Simulation summary

We ran DFT-HSE06 on KTlPuBr6 (#163) and found that its calculated energy gap is 1.49 eV. We ran DFT-HSE06 on Rb2Sn2BiSb (P3m1) and found that its calculated energy gap is 0.35 eV. When Tl3AgU2Te6 (#12) is calculated with r2SCAN+rVV10, the calculated energy gap is 0.00 eV. We ran DFT-r2SCAN on Sr2Pd3AuAs4 (#115) and found that its calculated energy gap is 0.00 eV.